Q: What does scalar-relativistic r2SCAN give for an isolated pair of neutral Ca and Rb atoms (lowest electronic state found, spin-unrestricted)?
A: The net number of unpaired spins (0.6 Å apart) is 1, the net number of unpaired spins (0.7 Å apart) is 1, the net number of unpaired spins (0.8 Å apart) is 1, the net number of unpaired spins (0.9 Å apart) is 1, the net number of unpaired spins (1 Å apart) is 5 and the net number of unpaired spins (1.1 Å apart) is 3.